| Compound | Symmetry | System | Functional | Remark | Result |
|---|---|---|---|---|---|
| rhombohedral AsBi2Te | R-3m | - | DFT (r2SCAN) | doubtful | electronic DOS in a window of about ±0.2 eV centered on the Fermi energy 0.621 states/eV per atom; mean Fermi speed 9.224 10⁵ m/s |
| orthorhombic Nb2Pt3 | Immm | - | DFT (r2SCAN) | - | electronic DOS in a window of about ±0.2 eV centered on the Fermi energy 0.571 states/eV per atom |
| tetragonal Ag8Ni | I4/mmm | cell parameters taken from Pt8Ni | hybrid DFT (HSE06) | - | electronic DOS in a window of about ±0.2 eV centered on the Fermi energy 0.230 states/eV per atom |
| trigonal AgCu4Ir | P3m1 | - | hybrid DFT (HSE06) | - | electronic DOS in a window of about ±0.2 eV centered on the Fermi energy 0.372 states/eV per atom |
| tetragonal CrIr6Zr | P4/mmm | cell parameters taken from VCrIr6 | hybrid DFT (HSE06) | - | electronic DOS in a window of about ±0.2 eV centered on the Fermi energy 0.504 states/eV per atom; spin polarization near the Fermi level 13.39 %; largest atomic spin magnetic moment 2.607 μB |
| WRu3 | Imm2 | -1.5% uniaxial strain along [001] | DFT (PBEsol) | - | electronic DOS in a window of about ±0.2 eV centered on the Fermi energy 0.793 states/eV per atom; mean Fermi speed 4.885 10⁵ m/s; E(ε) − E(0) 4.742 meV atom⁻¹; applied uniaxial stress (σ > 0 for tension) -7.164 GPa |
| orthorhombic CrHf5 | Cmmm | cell parameters taken from Ti5Cr | DFT (PBEsol) | - | electronic DOS in a window of about ±0.2 eV centered on the Fermi energy 1.078 states/eV per atom |
| tetragonal Cu2HgPbS4 | I-42m | - | DFT (PBEsol) | - | electronic DOS in a window of about ±0.2 eV centered on the Fermi energy 0.263 states/eV per atom |
| Pd6SbTe2 | I4mm | +1% biaxial strain in the (001) plane, other dimensions held | MS-PBEl | - | electronic DOS in a window of about ±0.2 eV centered on the Fermi energy 0.493 states/eV per atom |
| orthorhombic Nb5Pb | Cmmm | (010) in-plane biaxial strain of -1% | DFT (PBEsol) | - | electronic DOS in a window of about ±0.2 eV centered on the Fermi energy 0.819 states/eV per atom; E(ε) − E(0) 2.980 meV atom⁻¹; avg. in-plane stress (+ = tension) -2.664 GPa |
| tetragonal Ag8Fe | I4/mmm | - | PBEsol+SOC | - | electronic DOS in a window of about ±0.2 eV centered on the Fermi energy 0.729 states/eV per atom; largest atomic spin magnetic moment 3.018 μB; magnitude of the largest atomic orbital magnetic moment 0.146 μB |
| Ti2CoPtSi2 | R3m | on the lattice of Ti2CoNiSi2 | DFT (PBEsol) | - | electronic DOS in a window of about ±0.2 eV centered on the Fermi energy 0.554 states/eV per atom; G_H 47.48 GPa; VRH Young's modulus 133.3 GPa; stiffness matrix element C11 290.5 GPa; stiffness matrix element C12 189.4 GPa; stiffness matrix element C13 199.9 GPa |
| AlNTi2 MAX phase | - | (11-20) in-plane biaxial strain of +1.5% | vdW-DF3-opt1 | - | electronic DOS in a window of about ±0.2 eV centered on the Fermi energy 0.480 states/eV per atom |
| orthorhombic CoRu5W2 | Amm2 | - | HSEsol+SOC | - | electronic DOS in a window of about ±0.2 eV centered on the Fermi energy 0.545 states/eV per atom |
| Fe2P-type dipalladium silicide | - | [11-20] axis strained uniaxially by +0.75% | TM | - | electronic DOS in a window of about ±0.2 eV centered on the Fermi energy 0.211 states/eV per atom |
| tetragonal GeLaRu2Si | I4mm | - | DFT (PBEsol) | - | electronic DOS in a window of about ±0.2 eV centered on the Fermi energy 0.459 states/eV per atom |
| TiMo2Al2 | P4/mbm | -1.2% biaxial strain in the (110) plane | DFT (r2SCAN) | - | electronic DOS in a window of about ±0.2 eV centered on the Fermi energy 0.323 states/eV per atom; E(ε) − E(0) 5.314 meV atom⁻¹; avg. in-plane stress (+ = tension) -4.667 GPa |
| tetragonal AgPt6Sc | P4/mmm | - | DFT (PBEsol) | - | electronic DOS in a window of about ±0.2 eV centered on the Fermi energy 0.924 states/eV per atom; G_H 88.86 GPa; VRH Young's modulus 236.4 GPa; stiffness matrix element C11 315.7 GPa; stiffness matrix element C12 192.7 GPa; stiffness matrix element C13 186.4 GPa |
| Lu5Se4O | I4/mmm | - | DFT (PBEsol) | - | electronic DOS in a window of about ±0.2 eV centered on the Fermi energy 0.392 states/eV per atom |
| anti-CdI2-type dititanium monoxide | - | - | TM | - | electronic DOS in a window of about ±0.2 eV centered on the Fermi energy 0.350 states/eV per atom; mean Fermi speed 4.009 10⁵ m/s |
| monoclinic Co2Ni3Pd3 | P2/m | - | DFT (PBEsol) | - | electronic DOS in a window of about ±0.2 eV centered on the Fermi energy 1.157 states/eV per atom; spin polarization near the Fermi level -69.51 %; largest atomic spin magnetic moment 1.841 μB |
| tetragonal Ge3IrSr | I4mm | [110] axis strained uniaxially by +1.5% | vdW-DF3-opt2 | - | electronic DOS in a window of about ±0.2 eV centered on the Fermi energy 0.342 states/eV per atom |
| trigonal SeTeZr | P3m1 | under biaxial strain of +2.4% in the (0001) plane, other dimensions fixed | rev-vdW-DF2 | - | electronic DOS in a window of about ±0.2 eV centered on the Fermi energy 0.240 states/eV per atom; E(ε) − E(0) 10.31 meV atom⁻¹; avg. in-plane stress (+ = tension) 2.309 GPa |
| cubic BeCu3Te4 | P-43m | - | AM05 | - | electronic DOS in a window of about ±0.2 eV centered on the Fermi energy 0.590 states/eV per atom |
| hexagonal OZr3 | P6_322 | - | MS1 | - | electronic DOS in a window of about ±0.2 eV centered on the Fermi energy 0.673 states/eV per atom |
| Pd5Mg | C2/m | - | rMS-RPBEl | - | electronic DOS in a window of about ±0.2 eV centered on the Fermi energy 1.199 states/eV per atom |
| monoclinic AgBi2SnTe4 | P2/m | external pressure of 8 GPa | DFT (PBEsol) | - | electronic DOS in a window of about ±0.2 eV centered on the Fermi energy 0.376 states/eV per atom |
| tetragonal Au5MnSb | P4/mmm | - | DFT (PBEsol) | - | electronic DOS in a window of about ±0.2 eV centered on the Fermi energy 0.438 states/eV per atom; spin polarization near the Fermi level -19.12 %; largest atomic spin magnetic moment 4.027 μB; E_MAE (easy axis > 0) -0.137 meV atom⁻¹; uniaxial magnetocrystalline anisotropy constant K_u (positive for easy axis) -1.163 MJ/m³; orbital magnetic moment μ_L of the most magnetic species -0.026 μB |
| orthorhombic C2HfN2Ti3 | Pmmm | under biaxial strain of +1% in the (001) plane, other dimensions fixed | DFT (PBEsol) | - | electronic DOS in a window of about ±0.2 eV centered on the Fermi energy 0.297 states/eV per atom; E(ε) − E(0) 4.189 meV atom⁻¹; avg. in-plane stress (+ = tension) 6.574 GPa |
| orthorhombic CeFeGa2 | Cmcm | - | HSE12s | doubtful: it relaxed to a cell whose proportions differ from the given one's by over 8% | electronic DOS in a window of about ±0.2 eV centered on the Fermi energy 0.490 states/eV per atom |
| ZrNb3Si2 | Fmm2 | +2% biaxial strain in the (010) plane | v2-sregTM | - | electronic DOS in a window of about ±0.2 eV centered on the Fermi energy 0.685 states/eV per atom |
| ScPt5Sb | P4/mmm | - | DFT (r2SCAN) | - | electronic DOS in a window of about ±0.2 eV centered on the Fermi energy 0.155 states/eV per atom |